Simulation summary

- amorphous InGaZnO4 with a surface OH density of 6.9 nm⁻², band of the C-C stretch of CH3 bonded to C (mixed with the rock of CH3 bonded to C; the lower in wavenumber of 2 such; 2 modes per cell) at the reacting site after the step O-H* + Si(OEt)4 → O-Si(OEt)3* + EtOH, simulation cell of 1.2 nm²: rev-vdW-DF2 (remark: not checked against measurements; one small patch, and a learned potential made the glass; the product may have lower forms) infrared intensity (per cell, field normal to the surface) 2.0 km/mol
- wurtzite GaN in P63mc, B on Ga's site next to a vacancy of N, net spin 1 μB at charge +2 and 0 μB at charge +1, in a metastable form at charge +1: DFT-HSE06 (remark: one charge is never the lowest (negative U)) mass-weighted displacement ΔQ between the charge states (+2/+1) 3.79 amu^½ Å, largest displacement of an atom between the charge states (+2/+1) 0.28 Å